{"formula": "NbO₅V", "sg": "No. 12", "case": "substitutional Sn on the Nb site, 1-in-6 replacement", "xc": "rVV10", "net spin moment of the cell [μB]": 1, "largest spin moment on one atom [μB]": 0.527}
{"formula": "Cd4Al6O12S", "sg": "I-43m", "case": "neutral Cd vacancy, 46-atom cell", "xc": "DFT-PBEsol", "net spin moment of the cell [μB]": 2, "largest spin moment on one atom [μB]": 0.497}